DFT results

B3LYP-D4/C-PCM predicts that the second transition state in the aqueous oxidation of the Ge-Ge bond of GeH(GeH3)(OH)-GeH3 (a cluster model of germanium) by H2SO5 (3 further explicit waters, etchant at 1 mol/L, its parts already together, multistep oxidation; at this point: H transfer) has a Ge-Ge bond distance (bond to the leaving group) of 2.442 Å and a magnitude of the imaginary wavenumber of 324 cm-1.